Within r2SCAN+rVV10, mu-Fe7Ta6 is found to have a net magnetization of 0.00 μB per atom. SnNi2Y2 (space group Immm) was studied in r2SCAN+rVV10, where its net magnetization equals 0.00 μB per atom. delta′-dititanium nitride was studied in r2SCAN, where its net magnetization equals 0.00 μB per atom. AlMg2CuTe4 (space group I-42m) was studied in r2SCAN, where its net magnetization equals 0.00 μB per atom. Within HSE06, MgZrN2 (space group R-3m) is found to have a net magnetization of 0.00 μB per atom. X2-type Dy2SiO5 was studied in PBE0 (remark: 4f moments left out), where its net magnetization equals 0.00 μB per atom. PdSmSb2 (space group P4/nmm) was studied in r2SCAN (remark: 4f moments left out), where its net magnetization equals 0.00 μB per atom. Within rev-vdW-DF2, MgSb2Te4 (space group R-3m) is found to have a net magnetization of 0.00 μB per atom.